[HSE06+D3] SeAs2O6F2 (space group P-3): volume = 14.4 Å³ per atom
[SCAN] LaPtIrP2 (space group I-4m2): volume = 17.6 Å³ per atom
[r2SCAN] La2EuCaMg2 (space group I4/mmm): volume = 35.3 Å³ per atom
[HSE12s] MoGeO2 (space group R-3m), -2% uniaxial strain along [11-20]: volume = 11.3 Å³ per atom
[vdW-DF3-opt1] Sb2SeSTe (space group Cc): volume = 29.1 Å³ per atom
[r²SCAN+SOC] ScPdAuSn (space group F-43m): volume = 18.4 Å³ per atom
[HSE06+D3(BJ)] KGaSSe (space group R3m): volume = 21.6 Å³ per atom
[r²SCAN+D3(BJ)-ATM] BeInAlTeSe3 (space group P1): volume = 25.6 Å³ per atom